Crystal & Space group & Method & Remark & Mixing energy relative to Sr2NbTiO6 and Sr2NbPbO6 in the P4/mmm structure [meV per atom] \\
\hline
Sr4Nb2TiPbO12 & P4/mmm, #123 & MACE-MPA-0 (machine-learned potential) & doubtful: the cell and its end members may not have kept one structure & 6.028 \\